monoclinic bismuth manganese trioxide [C2/c, monoclinic] / DFT (r2SCAN) / atomization energy per atom 4.48 eV/atom